Crystal & Space group & System & Theory & Result \\
\hline
Ti$_{4}$Pd$_{3}$Au & #6 & - & r²SCAN & crystal density 9.256 g/cm^3; avg. NN distance r$_{NN}$ 2.698 Å; unit-cell parameter a 5.044 Å; b-axis lattice constant 4.536 Å; unit-cell edge length c 5.550 Å; conventional-cell β 90.74 ° \\
Ta2Nb3 & I4/mmm & on the lattice of Ta2Mo3 & HSE & calculated energy gap 0.0 eV \\